Computed values

## reduced-density amorphous InGaZnO4 (ρ = 5.53 g cm⁻³), O atom (bonded to 2 Ga and 1 Zn; 2.67 Å from the defect) at an O vacancy (charge +2; the missing O was bonded to 2 In and 1 Zn; nearest metals Zn at 2.8 Å, In at 2.9 Å, Zn at 3.2 Å, In at 3.3 Å and Ga at 3.6 Å)
HSE06 on r2SCAN geometries results
remark: such values missed their lab check; a learned potential made the glass
quadrupole coupling C_Q of ¹⁷O: 5.03 MHz